Computed values

Task: estimate the RPBE + defect scattering theory result for Ni on Ru's site in RuSi [Pm-3m] (remark: not checked against measurements).
Answer: residual resistivity increase per at.% of defects, dilute limit 2.84 μΩ cm per at.%